{"formula": "Sc2NpO6", "sg": "P42/mnm", "xc": "r2SCAN+U", "magnetic moment per atom [μB/atom]": 0.00}
{"formula": "tetragonal In₂SSe₂", "sg": "I4₁md", "xc": "r2SCAN+rVV10", "G [GPa]": 7.5, "Young's modulus [GPa]": 20.1, "Poisson ratio": 0.33, "calculated density [g/cc]": 4.23, "bulk modulus B [GPa]": 19.6, "Ranganathan–Ostoja-Starzewski anisotropy index": 15}
{"formula": "orthorhombic Co₂NiZr₆", "sg": "Immm", "xc": "r²SCAN", "heat of formation [eV/atom]": -0.14}
{"formula": "Y5Rh4Ge10", "sg": "P4/mbm", "xc": "r²SCAN", "dNN(Rh–Ge) [Å]": 2.43, "shortest Ge–Ge distance [Å]": 2.46, "dNN(Y–Ge) [Å]": 2.92}
{"formula": "rhombohedral AuCa₃Pt₈", "sg": "R3m", "xc": "r²SCAN", "heat of formation [eV/atom]": -0.81}
{"formula": "orthorhombic CuHfRbSSe₂", "sg": "Cmcm", "xc": "r²SCAN", "Se 4p-band center vs. VBM (occupied states) [eV]": -3.07, "n(S 3p) per atom summed over filled states": 4.9, "S 3p-band center vs. VBM (occupied states) [eV]": -3.79}
{"formula": "BaScMg2", "sg": "P4/mmm", "xc": "r²SCAN", "bare plasma frequency ωpl [eV]": 3.39, "root-mean-square Fermi velocity [×10⁵ m/s]": 4.04, "electrical resistivity times electron MFP [×10⁻¹⁶ Ω m²]": 18.3, "smallest principal plasma frequency [eV]": 2.84, "maximum plasma frequency [eV]": 3.64, "figure of merit ρλ along the optimal transport axis [×10⁻¹⁶ Ω m²]": 16.4}
{"formula": "tetragonal yttrium palladium borocarbide (YPd₂B₂C)", "sg": "I4/mmm", "xc": "r²SCAN", "bare plasma frequency ωpl [eV]": 4.96, "root-mean-square Fermi velocity [×10⁵ m/s]": 4.96, "electrical resistivity times electron MFP [×10⁻¹⁶ Ω m²]": 11.1, "smallest principal plasma frequency [eV]": 4.88, "maximum plasma frequency [eV]": 5.11, "figure of merit ρλ along the optimal transport axis [×10⁻¹⁶ Ω m²]": 10.8}